| Formula | Symmetry | System | Method | Remark | Result | observed |
|---|---|---|---|---|---|---|
| triclinic Al1 As4 Ga1 In4 P2 | P1 | - | LDA | - | volume 24.7 Å³/atom | - |
| orthorhombic Ca1 Cu1 Ir1 La1 | Amm2 | - | MACE-MPA-0 (machine-learned potential) | without LO-TO splitting | top optical phonon 165 cm-1 | - |
| cubic Li2 P1 Tl1 | Fm3̄m | - | LDA | - | volume 16.5 Å³/atom | - |
| orthorhombic Ba2 Bi2 Mg1 | Cmc2₁ | - | r2SCAN | - | volume 40.6 Å³/atom | - |
| rhombohedral F6 Fr1 Ru1 | R3̄m | - | r2SCAN | - | energy of formation -2.39 eV/atom | - |
| trigonal Cd1 Mg1 O3 Zn1 | P3m1 | -0.5% (0001) biaxial strain | r2SCAN | - | strain normal to the (0001) plane 0.386 % | - |
| tetragonal Ag1 As1 Cu1 O4 | I4̄ | - | PBEsol | - | shear modulus (Hill average) 26.95 GPa; Young's modulus (Hill average) 71.22 GPa; elastic constant C11 185.5 GPa; elastic constant C12 92.93 GPa; elastic constant C13 48.00 GPa; elastic constant C33 44.86 GPa | - |
| trigonal C1 N4 Ti2 | P3̄m1 | - | RPA@r2SCAN | - | energy of formation -0.79 eV/atom | - |
| rhombohedral Ga3 In1 P2 Sb2 | R3m | [112̄0]–[11̄00] shear strain: +1.5% | r2SCAN | - | mean distance to the nearest neighbour 2.489 Å; shortest distance from Sb to its first shell of neighbours 2.591 Å; longest distance from Sb to its first shell of neighbours 2.791 Å | - |
| tetragonal SnSe₂ (tin diselenide) | I4̄2d | lattice fixed to that of GeSe₂ | DD-r2SCANH | - | theoretical smallest direct gap 2.310 eV | unstrained SnSe2 (CdI2 type, P-3m1): smallest direct gap = 1.62 eV (single crystal, 300 K, forbidden direct transitions, optical absorption edge) |
| orthorhombic Ag1 Ba1 Pd1 Sr1 | Amm2 | - | PBEsol | - | transverse speed of sound in a polycrystal 1.617 km/s; elastic Debye temperature 173.4 K | - |
| rhombohedral Al2 B1 In2 N5 | R3m | - | DSH | - | theoretical smallest direct gap 2.237 eV | - |